DFT results

- BaMgCu (P4/nmm): HSE06 hybrid DFT (remark: doubtful: it includes the strain energy of another functional's geometry) heat of formation 0.0 eV atom⁻¹
- Hg3S2Se (R3m): r2SCAN meta-GGA heat of formation -0.2 eV atom⁻¹